amorphous Ga2O3, Ga atom (bonded to 4 O; 3.80 Å from the defect) at an O vacancy (charge 0; the missing O was bonded to 2 Ga; nearest metals Ga at 1.4 Å, Ga at 1.6 Å, Ga at 2.7 Å, Ga at 3.6 Å and Ga at 3.6 Å) | r2SCAN (remark: not checked against measurements; a learned potential made the glass; with the core hole its sign may differ) | initial-state Ga 1s binding-energy shift (relative to its element's mean in the defect-free film): -0.05 eV | initial-state Ga 1s binding-energy shift (relative to the same atom without the defect): -0.03 eV
amorphous In-Ga oxide (In:Ga = 1:5), Ga atom (bonded to 4 O; 3.96 Å from the defect) at an O vacancy (charge 0; the missing O was bonded to 1 In and 2 Ga; nearest metals Ga at 1.3 Å, Ga at 1.4 Å, In at 2.6 Å, Ga at 3.3 Å and In at 3.7 Å) | r2SCAN (remark: not checked against measurements; a learned potential made the glass; with the core hole its sign may differ) | initial-state Ga 1s binding-energy shift (relative to its element's mean in the defect-free film): 0.12 eV | initial-state Ga 1s binding-energy shift (relative to the same atom without the defect): 0.04 eV
amorphous oxide of Ga and Zn in the atomic ratio 2:1, Ga atom (bonded to 4 O; 3.22 Å from the defect) at interstitial H (charge +1; as a hydroxyl; nearest metals Ga at 2.4 Å, Ga at 2.6 Å, Zn at 2.6 Å, Ga at 2.6 Å and Zn at 3.2 Å) | r2SCAN (remark: not checked against measurements; a learned potential made the glass; without the cell's charged background, about 0.2 eV higher per unit of positive charge; with the core hole its sign may differ) | initial-state Ga 1s binding-energy shift (relative to its element's mean in the defect-free film): -0.28 eV | initial-state Ga 1s binding-energy shift (relative to the same atom without the defect): 0.12 eV
a-In–Ga–Zn–O with cation ratio In:Ga:Zn = 1:4:1, Ga atom (bonded to 5 O; 3.70 Å from the defect) at an O vacancy with one H 3.1 Å away (charge -1; as H on metal; the missing O was bonded to 3 Ga; the metals nearest to the vacant site are Ga at 1.6 Å, Ga at 2.3 Å, Ga at 2.6 Å, Ga at 3.0 Å and Zn at 3.2 Å) | r2SCAN (remark: not checked against measurements; a learned potential made the glass; it may ionize in a larger cell; metals trap two of the electrons, and in HSE06 such forms are almost never as stable as charge +1; includes a lasting rearrangement of the glass; without the cell's charged background, about 0.2 eV higher per unit of positive charge; with the core hole its sign may differ) | initial-state Ga 1s binding-energy shift (relative to its element's mean in the defect-free film): -0.20 eV | initial-state Ga 1s binding-energy shift (relative to the same atom without the defect): 0.05 eV
amorphous oxide of Ga and Zn in the atomic ratio 5:1, Ga atom (bonded to 5 O; 3.52 Å from the defect) at interstitial H (charge -1; as H on metal; nearest metals Zn at 1.7 Å, Ga at 1.7 Å, Ga at 2.6 Å, Ga at 2.6 Å and Ga at 3.3 Å) | r2SCAN (remark: not checked against measurements; a learned potential made the glass; usually not the lowest form at this charge; without the cell's charged background, about 0.2 eV higher per unit of positive charge; with the core hole its sign may differ) | initial-state Ga 1s binding-energy shift (relative to its element's mean in the defect-free film): -0.04 eV | initial-state Ga 1s binding-energy shift (relative to the same atom without the defect): 0.16 eV
amorphous oxide of Ga and Zn in the atomic ratio 1:1, Ga atom (bonded to 4 O; 3.22 Å from the defect) at an O vacancy (charge 0; the missing O was bonded to 2 Ga and 1 Zn; nearest metals Ga at 1.6 Å, Zn at 1.7 Å, Ga at 2.8 Å, Zn at 3.0 Å and Ga at 3.2 Å) | r2SCAN (remark: not checked against measurements; a learned potential made the glass; with the core hole its sign may differ) | initial-state Ga 1s binding-energy shift (relative to its element's mean in the defect-free film): -0.05 eV | initial-state Ga 1s binding-energy shift (relative to the same atom without the defect): -0.04 eV